Q: What does ωB97M(2)//PBE0-D3(BJ) give for the gas-phase reaction AsMe2(iPr) → AsMe2 + iPr?
A: The bond dissociation enthalpy at 298 K is 261.5 kJ mol⁻¹.

Q: What does r2SCAN-D4//PBE0-D3(BJ) give for the gas-phase reaction NbF4 → NbF3 + F (remark: not checked against measurements; a ground state's spin is unsure)?
A: The bond dissociation enthalpy at 298 K is 566.4 kJ mol⁻¹.